First-principles data

Calculations on L12 TiPt3 with r2SCAN, from the Fermi surface yield a mean plasma frequency of 2.46 eV.
Calculations on SrPd2Al (space group #59) with r2SCAN, from the Fermi surface yield a mean plasma frequency of 4.56 eV.
Calculations on NaSn4Se8 (space group #164) with r2SCAN+rVV10, from the Fermi surface yield a mean plasma frequency of 2.41 eV.
With r2SCAN, from the Fermi surface, we obtain for BaNb4O6 (space group P4/mmm) a mean plasma frequency of 3.22 eV.
Calculations on Ta2Au (space group #69) with r2SCAN, from the Fermi surface yield a mean plasma frequency of 5.81 eV.
Calculations on Ta2AuAl3 (space group #194) with PBEsol, from the Fermi surface yield a mean plasma frequency of 2.63 eV.
Calculations on Ba5SiI4 (space group #87) with r2SCAN, from the Fermi surface yield a mean plasma frequency of 2.75 eV.
Calculations on Sc3Cu2Ga (space group #164) with r2SCAN, from the Fermi surface yield a mean plasma frequency of 4.20 eV.
Calculations on La2CoSb4 (space group P-4m2) with r2SCAN, from the Fermi surface yield a mean plasma frequency of 3.70 eV.
With r2SCAN, from the Fermi surface, we obtain for ZrNb2W (space group #225) a mean plasma frequency of 7.70 eV.
Calculations on Os2Be2Al (space group P4/mbm) with r2SCAN, from the Fermi surface yield a mean plasma frequency of 2.53 eV.
With PBEsol, from the Fermi surface, we obtain for Ba2NbO4 (space group I4/mmm) a mean plasma frequency of 3.17 eV.
With r2SCAN, from the Fermi surface, we obtain for Pt3Cd2 (space group #155) a mean plasma frequency of 3.60 eV.
Calculations on Hf3SnN (space group Cmcm) with r2SCAN, from the Fermi surface yield a mean plasma frequency of 3.48 eV.
With r2SCAN, from the Fermi surface, we obtain for Ni3Cu4Zn (space group #99) a mean plasma frequency of 4.90 eV.
Calculations on CaAl2Si2 (space group #164) with r2SCAN, from the Fermi surface yield a mean plasma frequency of 1.35 eV.
Calculations on Cr3Si-type Nb3Os with r2SCAN, from the Fermi surface yield a mean plasma frequency of 4.84 eV.
With r2SCAN, from the Fermi surface, we obtain for MgNiCu (space group #63) a mean plasma frequency of 5.49 eV.
Calculations on Ba2PbBiO6 (space group #12) with r2SCAN, from the Fermi surface yield a mean plasma frequency of 3.42 eV.
With r2SCAN, from the Fermi surface, we obtain for V3Te (space group #223) a mean plasma frequency of 3.80 eV.
Calculations on Sr3Ir (space group Pnma) with r2SCAN, from the Fermi surface yield a mean plasma frequency of 2.14 eV.
Calculations on Sc5NbRu6 (space group #71) with r2SCAN, from the Fermi surface yield a mean plasma frequency of 5.76 eV.
Calculations on TlHf3S6 (space group #164) with r2SCAN, from the Fermi surface yield a mean plasma frequency of 2.37 eV.
With r2SCAN+rVV10, from the Fermi surface, we obtain for MgNi2Sb (space group #225) a mean plasma frequency of 5.84 eV.